First-principles data

r2SCAN+rVV10 run on F/a-HfO2 at 6.7 F atoms nm⁻², surface Hf atom (bonded to 4 O and 2 F, and to F of the adsorbate; 3.4 Å below the adsorbate-free surface's top heavy atom) beside intact adsorbed WF6, coverage 0.84 × 10¹⁴ cm⁻² (remark: one small patch, and a learned potential made the glass; the surface is metastable, as it has a lower form; a bond of the surface opens) finished: minimum bond distance r_min(Hf–O) = 2.01 Å, distance from Hf to its farthest bonded O neighbor = 2.57 Å, minimum bond distance r_min(Hf–F) = 2.10 Å, distance from Hf to its farthest bonded F neighbor = 2.14 Å, Hf–F bond length to the adsorbate = 2.09 Å